crystal, space group, case, method, remark, result
Mo, #229, "W on one Mo site paired with F displaced from the center of a second, vacant Mo site, separated by 2.35 Å, their lattice sites by 2.73 Å, 1 host atom adjacent to both, 4 Mo around F, 108-site supercell", RPBE on rescaled r2SCAN geometries, the same calculation in r2SCAN missed its lab check on indium's pairs in Cu and Ag; may include binding to the vacancy beside F, binding energy Eb (positive values indicate an attractive interaction) -0.146 eV
"bare, unpassivated NiSi(010) (space group No. 62, Pnma setting, b shortest)", -, "surface Ni atom (bonded to 4 Si, and to I and Ti of the adsorbate; 0.2 Å above the adsorbate-free surface's top heavy atom) beside reacted TiI4 (split into I2Ti (on Ni and Si), I (on Si) and I (on Ni)), surface concentration Γ = 0.89 nm⁻²", r2SCAN ΔSCF on r2SCAN+rVV10 geometries, "its lab check passed, but had no case like this; the thin slab distorts; the surface is metastable, as it has a lower form; its calibration, in a metal, may not carry over; other products may be lower", "Ni 2p3/2 binding energy (referenced to the Fermi level, calibrated to one measured line) 853.00 eV"
clean AlN(10-10) surface, -, "ordered monolayer of the carboxylic acid C7HF5O2 (R-COOH → RCOO* + H*, R = pentafluorophenyl, H* on a surface anion), surface density 2.59 molecules per nm², 2 in each cell", rev-vdW-DF2, this kind of calculation missed its lab check, "monolayer height, measured from the uncoated surface's highest atom to the molecules' highest atom with H omitted 7.3 Å"
HfO2, #29, "Y_Hf-V_O pair, charge 0, spin 1/2, on the O site with 3 Hf at a mean 2.10 Å, about C1 symmetry, nucleus: Hf with 7 O at 2.04 to 2.26 Å, 3.51 Å from the atom with the most spin", DD-PBE0 on HSE06 geometries, "hardly checked against measurements for such a metal; the electron may be partly the host's own; the orbital term is left out, and may be large; the isotropic part lacks core polarization", isotropic component of the ¹⁷⁷Hf hyperfine tensor 20.2 MHz; dipolar ¹⁷⁷Hf hyperfine coupling constant T (A∥ = a_iso + 2T) 0.59 MHz